We ran ωB97M-V//ωB97X-D3(BJ) on gaseous HfF2(NH3) (name: amminedifluorohafnium) and found that its Hf-centred 5d character of the orbital holding the additional electron in the fragmented anion is 92 %, its excess-electron MO character beyond the occupied free-atom AO shells in the dissociated anion is 5 % and its r.m.s. radius of the captured electron's orbital in the anion after dissociation is 1.5 angstrom.